DFT results

crystal & system & method & remark & result \\
\hline
O-vacancy complex with 2 N in place of 2 neighboring O, near the interface between amorphous Al₂O₃ and the amorphous InGaZnO₄ beneath it & within non-crystalline InGaZnO₄, 6.4 Å from interface no. 1 & TASK & one site in one model; shallow levels aren't counted; includes a wider rearrangement of the stack & stable charge with the Fermi level at the VBM of amorphous InGaZnO4 5 e \\
interstitial oxygen impurity just beneath the (100) face of iridium & O areal density 1.7 nm⁻², energetically preferred site between 2.15 and 4.3 Å deep & RPBE on rescaled rev-vdW-DF2 geometries & the same calculation in rev-vdW-DF2 missed its lab check on pure metals; the real surface reconstructs, unlike this one & absorption energy (O taken from gaseous H2O minus H2, negative if exothermic) 4.92 eV; energy relative to O on the surface 4.21 eV \\
rutile GeO₂ & complex of N at the O position and N at the O position, charge 0, spin 1, about C2h symmetry, nucleus: Ge with 5 O at 1.86 to 1.92 Å and 1 N at 1.91 Å, 1.91 Å from the atom with the most spin, mean of 4 alike & PBEsol on HSE06 geometries & the isotropic part lacks core polarization & isotropic ⁷³Ge hyperfine coupling a 9.13 MHz; axial ⁷³Ge hyperfine coupling b (A∥ = a + 2b) 0.18 MHz \\
oxygen vacancy (V_O) in the vicinity of the SiO₂/Ge(001) interface & interface 2, depth 1.7 Å into a-SiO₂, 2 silicon neighbors & r2SCAN & one site in one model; shallow levels aren't counted & stable charge across the gap of Ge 0.00 e \\
interstitial H near SiO₂ on the (0001)/(000-1) faces of 4H-SiC, model 3 & 2.3 Å into the 4H-SiC from interface 2, the C face, (000-1), of 4H-SiC against SiO2, bonded to 1 C at charge +1, bonded to 3 Si at charge -1 & HSE06 & one site in one model; a metastable level; this method missed its lab check & transition level above valence band of 4H-SiC (+1/0) 2.74 eV; transition level below conduction band of 4H-SiC (+1/0) 0.39 eV; transition level above valence band of amorphous SiO2 (+1/0) 5.41 eV; transition level below conduction band of amorphous SiO2 (+1/0) 2.06 eV \\
the aqueous cleavage of the Si-O bond of Si(OH)3-OB(OH)2 (a cluster model of borosilicate glass) by HO2⁻ (keeping its O-O bond) & 3 further explicit waters, etchant at 1 mol/L, associative path & ωB97M-V/C-PCM//B3LYP-D4 & this method missed its lab check & Gibbs energy barrier at 25 °C (largest rise from the reactants or any minimum reached first) 47.5 kJ/mol; log10 of the Eyring rate per bond in s⁻¹ (25 °C, 1 mol/L of etchant) 4.5 \\
surface reaction CH₃CH₂OH_ads → CH₃CHOH_ads + H_ads on Mo(110) with 2.9 × 10¹⁴ cm⁻² of preadsorbed (CH₃)₃CN & slab area 1.75 × 10⁻¹⁴ cm² per cell & harmonic transition-state theory on r2SCAN+rVV10//rev-vdW-DF2 & the same calculation in rev-vdW-DF2 missed its lab check on clean surfaces' barriers; any barrier to entering the layer is left out & log10 of the reaction probability per collision from the gas (300 °C, if the layer doesn't block it) -3.7 \\
clean hexagonal La₂O₃(0001) after uptake of 3.3 HBr/nm² & periodic surface cell, 1.20 nm² in area & r2SCAN+rVV10 & a rebuilt layer, which a real surface needn't reach; from a provisional projection & mean H-O ICOHP (added H bonded to 1 O) -9.39 eV; mean H-O bond order ICOBI (added H bonded to 1 O) 0.82 \\
a-InGaZnO (In:Ga:Zn = 2:1:2) & In atom (bonded to 5 O; 3.70 Å from the defect) at an O vacancy (charge 0; the missing O was bonded to 2 In, 1 Ga and 1 Zn; nearest metals Zn at 1.5 Å, Ga at 1.6 Å, In at 2.7 Å, In at 2.7 Å and Zn at 3.2 Å) & r2SCAN & such values missed their lab check, which had only other elements; a learned potential made the glass & quadrupole coupling C_Q of ¹¹⁵In 205 MHz; field-gradient asymmetry η 0.79 \\
C-type O₃Y₂ & complex of Zr at the Y position and an O vacancy defect, charge 0, spin 1/2, on the Y site with 6 O at a mean 2.28 Å, about C1 symmetry, nucleus: Y with 5 O at 2.22 to 2.35 Å, 3.76 Å from the atom with the most spin & PBEsol on HSE06 geometries & the isotropic part lacks core polarization & isotropic ⁸⁹Y hyperfine coupling a -15.6 MHz; axial ⁸⁹Y hyperfine coupling b (A∥ = a + 2b) -1.49 MHz \\
Pca2_1 HfO₂:(Y,Ti) with 12.5% Y and 6.25% Ti on the cation sublattice and 3.12% charge-compensating V_O on the O sublattice & zero external stress, single Hf₂₆Y₄Ti₂O₆₂ SQS cell, concerted ferroelectric switching via tetragonal geometry & r2SCAN+rVV10 & not checked against measurements; the polar phase is strongly distorted; the tetragonal structure is distorted; the reversed state isn't stable & barrier to reach the tetragonal phase 39.2 meV per formula unit \\
reconstructed bare β-Si₃N₄(0001) & one impact of a neutral 50 eV Ar atom, incident 30° off normal, on a line 0.99 Å from N 1.7 Å below the top and 1.98 Å from Si 1.9 Å below the top, slab at 0 K, at peak force on the projectile & RPBE on r2SCAN geometries & not checked against measurements; one trajectory, not a mean & potential energy (relative to the slab at rest and the projectile far away) 22.11 eV \\